Simulation summary

When an N dangling bond (backed by three Si) near the interface of Si3N4 on Si(111) (5.2 Å into the amorphous Si3N4 from interface 1, total charge 0, reaction: N-H → bare N + H on a nearby anion) is calculated with HISS (remark: one path at one site in one model; not checked against measurements), the forward reaction barrier is 0.90 eV, the reverse reaction barrier is 0.64 eV and the reaction energy ΔE<sub>r</sub> (E<sub>FS</sub> − E<sub>IS</sub>) is 0.26 eV.

When a C atom (bonded to 3 Si at 1.78 to 1.79 Å; 2.1 Å from the defect's centre; 3.5 Å into the 4H-SiC from the interface) at a Si vacancy (charge -3; spin moment 1 μB; 5.3 Å into the 4H-SiC from the interface) in a stack of SiO2 on 4H-SiC(11-20) is calculated with r2SCAN ΔSCF on HSE06 geometries (remark: atoms' shifts narrowly missed their lab check; one small model of the interface; the mean of any spin-split line), the C 1s XPS chemical shift from the mean binding energy in the defect-free 4H-SiC interior is -2.95 eV.

When an O atom (bonded to 3 Ga; 3.69 Å from the defect) at an O vacancy holding one H (charge -1; as H on metal; the missing O was bonded to 3 Ga; nearest metals Ga at 1.9 Å, Ga at 1.9 Å, Ga at 2.0 Å, Ga at 2.6 Å and Ga at 3.2 Å) in amorphous Ga<sub>2</sub>O<sub>3</sub> (a-Ga<sub>2</sub>O<sub>3</sub>) is calculated with LAK on r2SCAN geometries (remark: such values missed their lab check; a learned potential made the glass; metals trap two of the electrons), the NQCC C_Q for ¹⁷O is 4.60 MHz.

When Y,Ta-codoped polar orthorhombic HfO<sub>2</sub> (Pca2₁) with 6.25% Y and 6.25% Ta on the cation sites (ε = -2% (biaxial), (001) film, Hf<sub>28</sub>Y<sub>2</sub>Ta<sub>2</sub>O<sub>64</sub> SQS supercell, uniform P reversal, oxygen moving across the cation planes via a Pbcm structure) is calculated with DFT-r2SCAN (remark: not checked against measurements), the ferroelectric switching barrier is 152.7 meV per formula unit, the energy difference between the reversed and initial states at fixed dopant positions is 0.2 meV per formula unit and the spontaneous polarization P<sub>s</sub> (half the switched charge along c) is 67.9 μC/cm2.